Calculated properties

| compound | space group | system | functional | remark | result |
|---|---|---|---|---|---|
| α-quartz silicon dioxide | - | carbon substitutional on silicon next to a fluorine substitutional on oxygen, charge 0, spin 1/2, about C1 symmetry, nucleus: F with 1 Si at 1.58 Å, part of the defect, 2.85 Å from the atom with the most spin | PBEsol on HSE06 geometries | in a test radical the isotropic part was over 25% off the all-electron value | ¹⁹F isotropic hfc constant 34.4 MHz; ¹⁹F dipolar hyperfine coupling T (A∥ = A_iso + 2T) 2.51 MHz |
| monoclinic HfO2 | P21/c | F on O's site next to interstitial N, charge +1, spin 1/2, on the O site with 3 Hf at a mean 2.08 Å, about C1 symmetry, nucleus: F with 3 Hf at 2.15 to 2.26 Å and 1 O at 2.45 Å, part of the defect, 2.54 Å from the atom with the most spin | HSE06 hybrid DFT | this charge is never the stable one; in a test radical the isotropic part was over 25% off the all-electron value | ¹⁹F isotropic hfc constant 0.98 MHz; ¹⁹F dipolar hyperfine coupling T (A∥ = A_iso + 2T) 6.35 MHz |
| 4H-silicon carbide | - | vacancy on the silicon sublattice next to interstitial fluorine, 4H polytype, charge -1, spin 1, on the hexagonal site of Si, about Cs symmetry, nucleus: F with 1 C at 1.43 Å, part of the defect, 2.41 Å from the atom with the most spin | DD-PBE0 on HSE06 geometries | - | ¹⁹F isotropic hfc constant -72.2 MHz; ¹⁹F dipolar hyperfine coupling T (A∥ = A_iso + 2T) -33.0 MHz; atomic spin population (Voronoi partitioning) 0.083 electrons |